First-principles data

- ZnO(10-10) (wurtzite), hydroxylated, with 3.0 terminal OH/nm², 3.0 bridging OH/nm² and 3.0 H₂O/nm², Mo atom (in F6Mo; bonded to 6 F, and to O of the surface) of reacted MoF6 (turned into F6MoO (with O from the slab, on Zn)), coverage 0.75 per nm²: HSE06 ΔSCF on r2SCAN+rVV10 geometries (remark: not checked against measurements; other products may be lower; less sure, as electrons probably drifted into a level that the hole pulls down; less sure for a transition metal in a compound) shift in Mo 3d5/2 core ionisation energy relative to molybdenum attached to 6 F in MoF₆ gas -5.18 eV
- uncovered (111) face of aluminum, Mo atom (bonded to 6 F) of intact adsorbed MoF6, coverage 0.91 per nm²: RPBE ΔSCF on r2SCAN+rVV10 geometries (remark: not checked against measurements; at best metastable, as a reacted form is lower; about the mean of a spin-split line; less sure for a transition metal in a compound) shift in Mo 3d5/2 core ionisation energy (binding energy plus adsorbate-free surface work function) relative to molybdenum attached to 6 F in MoF₆ gas -9.64 eV